{"compound": "MnCo2", "space_group": "Fd-3m", "method": "PBEsol+SOC", "magnetic moment [μB per atom]": 2.28}
{"compound": "CrIr2", "space_group": "I4/mmm", "system": "on the lattice of CrPt2", "method": "DFT-PBEsol", "magnetic moment [μB per atom]": 0.00}
{"compound": "lanthanum chromium hydride (LaCrH₆)", "space_group": "R3̄m", "method": "DFT-HSE06", "magnetic moment [μB per atom]": 0.00}
{"compound": "Rh-Co-Pt-Al compound Rh₂CoPtAl₄", "space_group": "R3̄m", "system": "+1% isotropic strain within the (0001) plane", "method": "DFT-PBEsol", "magnetic moment [μB per atom]": 0.12}
{"compound": "chromium(III) fluoride", "space_group": "Pm3̄m", "method": "LDA+SOC", "magnetic moment [μB per atom]": 0.75}
{"compound": "Zr₂VS₄Te₂", "space_group": "Cm", "system": "+4.5% shear deformation between [010] and [001]", "method": "rev-vdW-DF2", "magnetic moment [μB per atom]": 0.14}
{"compound": "cesium scandium manganese iodide (CsScMnI₆)", "space_group": "P312", "system": "+3% isotropic strain within the (0001) plane", "method": "DFT (LDA)", "magnetic moment [μB per atom]": 0.56}
{"compound": "CsCl-type plutonium monoselenide", "method": "PBEsol+SOC", "magnetic moment [μB per atom]": 2.77}
{"compound": "Rh-Fe compound Rh₅Fe", "space_group": "P4/mmm", "method": "DFT-r2SCAN", "magnetic moment [μB per atom]": 0.00}
{"compound": "Sc-Fe-Co compound ScFeCo", "space_group": "Imma", "method": "vdW-DF-C09", "magnetic moment [μB per atom]": 0.90}
{"compound": "Ti-Nb-Cu-Al compound Ti₂NbCu₆Al₃", "space_group": "P4/mmm", "system": "-1% isotropic strain within the (001) plane", "method": "DFT-r2SCAN", "remark": "doubtful", "magnetic moment [μB per atom]": 0.15}
{"compound": "V-Fe-Cu compound V₂FeCu₅", "space_group": "P4̄m2", "method": "PBEsol+SOC", "magnetic moment [μB per atom]": 0.09}